Calculated properties

## monoclinic Al2 O6 Si1 Zn1 (C2/c), at 300 K
r²SCAN results
median mean free path of heat-carrying phonons: 19 nm
median group velocity vg of the heat carriers: 3.0 km/s
median τ of heat-carrying phonons: 6.3 ps

## monoclinic Cs2 Ir1 O12 Te3 (C2/m), at 300 K
r²SCAN results
median mean free path of heat-carrying phonons: 45 nm
median group velocity vg of the heat carriers: 2.9 km/s
median τ of heat-carrying phonons: 18 ps

## tetragonal Sn1 Te4 Zn2 (P-42m), at 600 K
r2SCAN+rVV10 results
median mean free path of heat-carrying phonons: 31 nm
median group velocity vg of the heat carriers: 1.6 km/s
median τ of heat-carrying phonons: 17 ps

## monoclinic As1 In3 Se3 (Cm), at 300 K
r2SCAN+rVV10 results
median mean free path of heat-carrying phonons: 23 nm
median group velocity vg of the heat carriers: 1.4 km/s
median τ of heat-carrying phonons: 18 ps

## orthorhombic Se1 Si2 (Cmcm), at 600 K
r2SCAN+rVV10 results
median mean free path of heat-carrying phonons: 22 nm
median group velocity vg of the heat carriers: 3.1 km/s
median τ of heat-carrying phonons: 6.8 ps

## rhombohedral Ba1 F1 Pt1 (R-3m), at 300 K
r²SCAN results
median mean free path of heat-carrying phonons: 38 nm
median group velocity vg of the heat carriers: 1.8 km/s
median τ of heat-carrying phonons: 22 ps

## monoclinic Li1 O12 P4 Sm1 (C2/c), at 300 K
r²SCAN results
median mean free path of heat-carrying phonons: 35 nm
median group velocity vg of the heat carriers: 3.0 km/s
median τ of heat-carrying phonons: 10 ps

## CaNiCoF6 (P42nm), at 300 K
r2SCAN+U results
median mean free path of heat-carrying phonons: 9.2 nm
median group velocity vg of the heat carriers: 2.7 km/s
median τ of heat-carrying phonons: 2.8 ps

## orthorhombic Al1 O5 Sc1 Sr2 (Cmc21), at 600 K
r²SCAN results
median mean free path of heat-carrying phonons: 7.7 nm
median group velocity vg of the heat carriers: 2.8 km/s
median τ of heat-carrying phonons: 2.7 ps

## orthorhombic Ba2 Sn1 (Pnma), at 300 K
r²SCAN results
median mean free path of heat-carrying phonons: 11 nm
median group velocity vg of the heat carriers: 1.3 km/s
median τ of heat-carrying phonons: 8.8 ps

## SrScO(AsO4) (C2/c), at 600 K
r²SCAN results
median mean free path of heat-carrying phonons: 2.1 nm
median group velocity vg of the heat carriers: 3.0 km/s
median τ of heat-carrying phonons: 0.83 ps

## NdOF (Pnma), at 300 K
r²SCAN results
median mean free path of heat-carrying phonons: 6.5 nm
median group velocity vg of the heat carriers: 2.3 km/s
median τ of heat-carrying phonons: 2.6 ps

## monoclinic Ba1 P3 (C2/m), at 600 K
r2SCAN+rVV10 results
median mean free path of heat-carrying phonons: 19 nm
median group velocity vg of the heat carriers: 2.4 km/s
median τ of heat-carrying phonons: 7.1 ps

## Y2Cu(SO4)2(TeO3)2 (P-1), at 600 K
r²SCAN results
median mean free path of heat-carrying phonons: 6.6 nm
median group velocity vg of the heat carriers: 2.5 km/s
median τ of heat-carrying phonons: 2.5 ps

## tetragonal Al1 Ba1 F1 Ge1 (P4/nmm), at 600 K
r²SCAN results
median mean free path of heat-carrying phonons: 9.3 nm
median group velocity vg of the heat carriers: 2.0 km/s
median τ of heat-carrying phonons: 5.0 ps

## rhombohedral K1 Ni1 O9 P3 (R3), at 300 K
r2SCAN+U results
median mean free path of heat-carrying phonons: 16 nm
median group velocity vg of the heat carriers: 3.1 km/s
median τ of heat-carrying phonons: 5.2 ps

## tetragonal F1 Mg1 Sb1 Sr1 (P4/nmm), at 600 K
r²SCAN results
median mean free path of heat-carrying phonons: 7.7 nm
median group velocity vg of the heat carriers: 2.1 km/s
median τ of heat-carrying phonons: 3.4 ps

## orthorhombic La4 O4 Se3 (Amm2), at 300 K
r²SCAN results
median mean free path of heat-carrying phonons: 25 nm
median group velocity vg of the heat carriers: 2.3 km/s
median τ of heat-carrying phonons: 11 ps

## orthorhombic Ho3 O7 Ta1 (C2221), at 300 K
r²SCAN results
median mean free path of heat-carrying phonons: 26 nm
median group velocity vg of the heat carriers: 2.6 km/s
median τ of heat-carrying phonons: 10 ps

## hexagonal boron nitride (P-6m2), at 600 K
r2SCAN+rVV10 results
median mean free path of heat-carrying phonons: 31 nm
median group velocity vg of the heat carriers: 11 km/s
median τ of heat-carrying phonons: 2.6 ps

## purple gold (AuAl2), at 600 K
r²SCAN results
median mean free path of heat-carrying phonons: 30 nm
median group velocity vg of the heat carriers: 2.1 km/s
median τ of heat-carrying phonons: 16 ps

## CuInSnS4 (Imma), at 600 K
r²SCAN results
median mean free path of heat-carrying phonons: 37 nm
median group velocity vg of the heat carriers: 2.6 km/s
median τ of heat-carrying phonons: 11 ps

## Mo2Se3S (P3m1), at 300 K
r2SCAN+rVV10 results
median mean free path of heat-carrying phonons: 130 nm
median group velocity vg of the heat carriers: 3.0 km/s
median τ of heat-carrying phonons: 32 ps

## CeAgGe (P63mc), at 300 K
r²SCAN results
median mean free path of heat-carrying phonons: 33 nm
median group velocity vg of the heat carriers: 2.2 km/s
median τ of heat-carrying phonons: 13 ps